DFT results

- InGaZnO4 (amorphous), O atom (bonded to 2 In and 1 Ga; to 2 In, 1 Ga and 1 Zn without the defect; 1.80 Å from the defect) at interstitial H (charge +1; as a hydroxyl; nearest metals Zn at 2.5 Å, In at 2.6 Å, Ga at 3.0 Å, In at 3.0 Å and In at 3.2 Å): r²SCAN (remark: such values missed their lab check; a learned potential made the glass; includes a lasting rearrangement of the glass; the sign means little, as η is near 1) ¹⁷O C_Q 3.66 MHz, asymmetry η_Q of the quadrupole coupling tensor 0.91